First-principles data

Formula, Space group, System, Method, Remark, Result
GaIn₃P₃As, "Pm, No. 6", biaxially strained by -2.25% in the (001) plane, TM, doubtful: the cell isn't fully relaxed, strain energy per atom 10.21 meV per atom; mean in-plane stress σ_∥ (positive = tensile) -2.943 GPa
NiAs-type scandium monotelluride, -, "ε_[11-20] = +1.5%, uniaxial", PET-MAD-S 1.6 (machine-learned potential), -, strain energy per atom 1.073 meV per atom; applied uniaxial stress (σ > 0 for tension) 0.864 GPa
beta-gallium nitride, -, +1.2% [110]/[001] shear strain, Stillinger-Weber (force field), -, strain energy per atom 0.634 meV per atom; shear stress component 1.473 GPa
Ca₄BaTe₅, "C2/m, No. 12", biaxially strained by -1.5% in the (001) plane, r2SCAN, -, strain energy per atom 3.882 meV per atom; mean in-plane stress σ_∥ (positive = tensile) -1.218 GPa
SeTe₂, "P1, No. 1", biaxially strained by -1% in the (001) plane, r2SCAN+D3(BJ), -, strain energy per atom 1.411 meV per atom; mean in-plane stress σ_∥ (positive = tensile) -0.745 GPa
ε-SnCu₃, "Pmmn, No. 59", biaxially strained by -3.6% in the (010) plane, HISS, doubtful, strain energy per atom 16.81 meV per atom
D022 TaAl3, I4/mmm, "-1.5% biaxial strain in the (100) plane, other dimensions held", PET-OMat-S (machine-learned potential), -, strain energy per atom 7.062 meV per atom; mean in-plane stress σ_∥ (positive = tensile) -4.875 GPa
AlInLi₂SeS₃, "P1, No. 1", biaxially strained by +1.6% in the (001) plane, PET-MAD-S 1.6 (machine-learned potential), -, strain energy per atom 1.494 meV per atom; mean in-plane stress σ_∥ (positive = tensile) 0.660 GPa
CdZnTe2, Pmc21, +1.5% shear strain between [100] and [001], PBEsol, -, strain energy per atom 0.321 meV per atom; shear stress component 0.222 GPa
CsCl-type rhodium aluminide, -, biaxially strained by -1% in the (110) plane, CHGNet 0.3.0 (machine-learned potential), -, strain energy per atom 1.855 meV per atom; mean in-plane stress σ_∥ (positive = tensile) -2.238 GPa
ZnHg₂MgSe₄, "R3m, No. 160", "ε_[0001] = +0.8%, uniaxial", PBEsol, -, strain energy per atom 0.331 meV per atom; applied uniaxial stress (σ > 0 for tension) 0.503 GPa
CdPb₃Se₄, "C2/m, No. 12", biaxially strained by -0.75% in the (010) plane, LDA, -, strain energy per atom 0.926 meV per atom; mean in-plane stress σ_∥ (positive = tensile) -0.779 GPa
Al₄C₂SSe, "I-4, No. 82", +5.4% [100]/[001] shear strain, r2SCAN, -, strain energy per atom 14.41 meV per atom; shear stress component 5.406 GPa
BeCdSn2SbAs3, Cm, -2.4% biaxial strain in the (001) plane, PBEsol, -, strain energy per atom 7.943 meV per atom; mean in-plane stress σ_∥ (positive = tensile) -2.089 GPa
Ga₃InP₃As, "Amm2, No. 38", "ε_[001] = +0.5%, uniaxial", MACE-MPA-0+D3(BJ) (machine-learned potential), -, strain energy per atom 0.129 meV per atom; applied uniaxial stress (σ > 0 for tension) 0.365 GPa
Zn₃S₂Te, "P3m1, No. 156", biaxially strained by -1.5% in the (0001) plane, Stillinger-Weber (force field), -, strain energy per atom 7.139 meV per atom; mean in-plane stress σ_∥ (positive = tensile) -3.386 GPa
lead metasilicate, "Pm-3m, No. 221", "-4.5% equibiaxial strain in (001), other strain components zero", r2SCAN, -, strain energy per atom 74.93 meV per atom; mean in-plane stress σ_∥ (positive = tensile) -29.56 GPa
PbSn₂Si₅, "P-42m, No. 111", "ε_[001] = -1.5%, uniaxial", r2SCAN+SOC, -, strain energy per atom 1.468 meV per atom; applied uniaxial stress (σ > 0 for tension) -1.190 GPa
Al₄PAs₂Sb, "I-42m, No. 121", "+3% [100] uniaxial strain, lateral dimensions fixed", PBEsol, -, strain energy per atom 6.715 meV per atom; applied uniaxial stress (σ > 0 for tension) 3.058 GPa
Sn₂S₃Se, "P-1, No. 2", biaxially strained by +0.8% in the (100) plane, CHGNet 0.3.0+D3(BJ) (machine-learned potential), -, strain energy per atom 0.562 meV per atom; mean in-plane stress σ_∥ (positive = tensile) 0.499 GPa
Al₂GaP₂As, "I-4m2, No. 119", "ε_[110] = +3%, uniaxial", PBEsol+D3, -, strain energy per atom 4.867 meV per atom; applied uniaxial stress (σ > 0 for tension) 2.570 GPa
CaSr₂BaSe₄, "P2/m, No. 10", "ε_[100] = -1%, uniaxial", mBEEF, -, strain energy per atom 0.667 meV per atom; applied uniaxial stress (σ > 0 for tension) -0.642 GPa
Hg₂AgBSe₄, "I-4, No. 82", biaxially strained by -1.6% in the (001) plane, PBEsol, -, strain energy per atom 2.250 meV per atom; mean in-plane stress σ_∥ (positive = tensile) -0.977 GPa
BiSb₃O₈, "C2, No. 5", "+3% equibiaxial strain in (001), other strain components zero", r2SCAN, -, strain energy per atom 19.87 meV per atom; mean in-plane stress σ_∥ (positive = tensile) 7.582 GPa
Hg₄SSeTe₂, "I-42m, No. 121", "ε_[110] = +1.2%, uniaxial", BEEF-vdW, -, strain energy per atom 0.465 meV per atom; applied uniaxial stress (σ > 0 for tension) 0.376 GPa
gallium telluride, "R-3m, No. 166", "ε_[11-20] = -1.5%, uniaxial", r2SCAN+D3(BJ), -, strain energy per atom 1.577 meV per atom; applied uniaxial stress (σ > 0 for tension) -1.123 GPa
NaK₂RbBr₄, "P2/m, No. 10", biaxially strained by -1.5% in the (001) plane, r2SCAN+D3(BJ)-ATM, -, strain energy per atom 1.149 meV per atom; mean in-plane stress σ_∥ (positive = tensile) -0.362 GPa
Heusler GaMnCo₂, "Fm-3m, No. 225", biaxially strained by -1% in the (111) plane, PET-OMat-S (machine-learned potential), -, strain energy per atom 3.240 meV per atom; mean in-plane stress σ_∥ (positive = tensile) -4.667 GPa
Al₂InNAs₂, "Imm2, No. 44", biaxially strained by -1.5% in the (100) plane, SOGGA, -, strain energy per atom 4.868 meV per atom; mean in-plane stress σ_∥ (positive = tensile) -2.644 GPa
In₇P₂As₂Sb₃, "R3m, No. 160", "ε_[0001] = +1.2%, uniaxial", r2SCAN, -, strain energy per atom 1.189 meV per atom; applied uniaxial stress (σ > 0 for tension) 1.043 GPa
barium titanate, "Amm2, No. 38", +3% [010]/[001] shear strain, r2SCAN, -, strain energy per atom 0.688 meV per atom; shear stress component 0.581 GPa
tetragonal silver cadmium iodide, "I-42m, No. 121", "+2.4% equibiaxial strain in (100), other strain components zero", OFR2, -, strain energy per atom 3.274 meV per atom; mean in-plane stress σ_∥ (positive = tensile) 0.706 GPa